* cubic Mg4Rh7As6 (Im-3m), crystal structure from r2SCAN: HSE06 + Boltzmann transport with a constant mean free path (remark: not checked against measurements) transverse ordinary magnetoresistance Δρ/ρ0 (three-axis mean, B × mean free path = 100 T·nm) 1.8 %, transverse ordinary magnetoresistance Δρ/ρ0 (three-axis mean, B × mean free path = 1000 T·nm) 36 %, longitudinal orbital MR (three-axis average, field × mean free path = 100 T nm) 0.78 %, longitudinal orbital MR (three-axis average, field × mean free path = 1000 T nm) 16 %
* rhombohedral Li3Ga2 (R-3m), crystal structure from r2SCAN: LAK + Boltzmann transport with a constant mean free path (remark: not checked against measurements) transverse ordinary magnetoresistance Δρ/ρ0 (three-axis mean, B × mean free path = 100 T·nm) 0.95 %, transverse ordinary magnetoresistance Δρ/ρ0 (three-axis mean, B × mean free path = 1000 T·nm) 18 %, longitudinal orbital MR (three-axis average, field × mean free path = 100 T nm) 0.37 %, longitudinal orbital MR (three-axis average, field × mean free path = 1000 T nm) 13 %